First-principles data

| formula | space group | method | lowest zone-centre optic mode frequency (negative when imaginary) [1/cm] |
|---|---|---|---|
| Ba3Sr2In4 | P-3m1 | DFT (PBEsol) | 36.85 |